| crystal | space group | method | frequency of the strongest IR mode [cm⁻¹] | maximum IR mode intensity [km/mol] | IR intensity summed over all modes [km/mol] | highest polar longitudinal optical phonon frequency [cm⁻¹] |
|---|---|---|---|---|---|---|
| avogadrite (potassium fluoborate) | #62 | r2SCAN | 1018 | 609 | 2009 | 1180 |
| monoclinic Ba$_2$LaTaO$_6$ | #12 | r2SCAN | 469 | 1572 | 12159 | 660 |